optB88-vdW//rev-vdW-DF2 predicts that the elementary step cyclo[CCH2CHCHCHCH2CH2CH]* → cyclo[CCHCH2CH2CHCHCHCH]* + H* over Si-terminated IrSi(011) (lattice parameters b < a < c) (remark: the same calculation in rev-vdW-DF2 missed its lab check) has an activation energy from the adsorbed reactant of 0.57 eV. optB88-vdW//rev-vdW-DF2 gives the decomposition of adsorbed IrCl to Ir and Cl adatoms on Ir(111) precovered with 9.7 × 10¹⁴ O atoms/cm² (supercell area of 1.03 nm²) (remark: the same calculation in rev-vdW-DF2 missed its lab check on clean surfaces' barriers; the layer rearranges into a higher form than its reference, and a lower one may exist; the barrier may be too high, as the path starts above the reactants' lowest state; the saddle has no imaginary mode on a rigid slab; the search may have missed a lower arrangement of the layer) an activation energy from the adsorbed reactant of 2.27 eV and an E_TS − E(separately adsorbed products) of 1.59 eV. RPBE//rev-vdW-DF2 predicts that the dissociation of adsorbed SiHCH2CHCH2 into adsorbed CH2CHCH2 and SiH on the Si-terminated CoSi2(111) surface has an activation energy from the adsorbed reactant of 0.58 eV. rev-vdW-DF2 gives the reaction Mo(CO)5* → Mo(CO)4* + CO* on Si-terminated Mo3Si(110) (remark: this method missed its lab check; a bond is so stretched that an adsorbate may be little more than its pieces; the saddle is mainly another motion than the bond's breaking) an activation energy from the adsorbed reactant of 0.28 eV. optB88-vdW//rev-vdW-DF2 gives the reaction Rh(acac)(CO)2* → Rh(acac)(CO)* + CO* on Rh(111) precovered with 5.1 O per nm² (1.57 nm² cell, acac: acetylacetonate) (remark: the same calculation in rev-vdW-DF2 missed its lab check on clean surfaces' barriers) an activation energy from the adsorbed reactant of 0.48 eV, an apparent activation barrier, referenced to the gas-phase reactant of -2.15 eV and a difference in gas-referenced transition-state energy between the covered and clean surfaces (covered − clean) of 0.87 eV. RPBE//rev-vdW-DF2 gives the reaction tmeda* → CH3N(CH3)CH2CHN(CH3)CH3* + H* on Ni(111) (tmeda: tetramethylethylenediamine) (remark: the reactant is unbound in this method, so this means little) an activation energy from the adsorbed reactant of 0.51 eV. r2SCAN+rVV10//rev-vdW-DF2 gives scission of surface-bound COOH into surface-bound CO and OH on the Al termination of θ-CuAl2(001) (remark: the same calculation in rev-vdW-DF2 missed its lab check) an activation energy from the adsorbed reactant of 0.55 eV. rev-vdW-DF2 predicts that the reaction HCHO* → HCO* + H* on Si-terminated MnP-type RhSi(011) (axes b < a < c) (remark: this method missed its lab check) has an activation energy from the adsorbed reactant of 0.93 eV and an apparent activation barrier, referenced to the gas-phase reactant of -0.70 eV. r2SCAN+rVV10//rev-vdW-DF2 predicts that the reaction Ti(CH3NCH2)* → Ti* + CH3NCH2* on Si-terminated TiSi(210) (axes b < c < a) (remark: the same calculation in rev-vdW-DF2 missed its lab check) has an activation energy from the adsorbed reactant of 1.20 eV. r2SCAN+rVV10//rev-vdW-DF2 predicts that the surface reaction Ni(CH2CHCH2)2_ads → Ni(CH2CHCH2)(CH2CHCH)_ads + H_ads on NiSi(111), Ni/Si termination (remark: the same calculation in rev-vdW-DF2 missed its lab check) has an activation energy from the adsorbed reactant of 1.24 eV and an apparent activation barrier, referenced to the gas-phase reactant of -2.32 eV. rev-vdW-DF2 predicts that the surface reaction H2O2_ads → OOH_ads + H_ads on single-crystal Cu(111) (remark: this method missed its lab check; a lower path, on which other bonds change too, may exist) has an activation energy from the adsorbed reactant of 0.85 eV and an apparent activation barrier, referenced to the gas-phase reactant of 0.46 eV. optB88-vdW//rev-vdW-DF2 predicts that decomposition of adsorbed SiF2N(CH3)2 to adsorbed N(CH3)2 and adsorbed SiF2 on Co/Si-terminated CoSi(100) (remark: the same calculation in rev-vdW-DF2 missed its lab check) has an activation energy from the adsorbed reactant of 0.86 eV. RPBE//rev-vdW-DF2 gives H loss from Mo(N(CH3)2)4* to give Mo(CH3NCH2)(N(CH3)2)3* and H* on Mo(110) in the presence of 14.3 Si adatoms per nm² (supercell area of 1.75 nm²) (remark: includes a transfer of charge that depends on the cell, and is probably overstated) an activation energy from the adsorbed reactant of 0.86 eV. r2SCAN+rVV10//rev-vdW-DF2 predicts that the transfer of one hydrogen atom from a ligand of adsorbed Ru(acac)3 onto the Ru(10-15) surface to leave adsorbed Ru(CH3C(O)CHC(CH2)O)(acac)2 (acac: acetylacetonate) (remark: the same calculation in rev-vdW-DF2 missed its lab check) has an activation energy from the adsorbed reactant of 0.45 eV and an apparent activation barrier, referenced to the gas-phase reactant of -5.98 eV. RPBE//rev-vdW-DF2 gives the surface reaction CH3CHCH_ads → CH2CHCH_ads + H_ads on TiN(100), N/Ti termination an activation energy from the adsorbed reactant of 1.53 eV. rev-vdW-DF2 gives the reaction Al(CH3)3* → Al(CH3)2* + CH3* on Al-terminated RuAl(100) precovered with 2.5 acac per nm² (1.61 nm² cell, acac: acetylacetonate) (remark: this method missed its lab check on clean surfaces' barriers) an activation energy from the adsorbed reactant of 1.48 eV and an apparent activation barrier, referenced to the gas-phase reactant of 0.00 eV.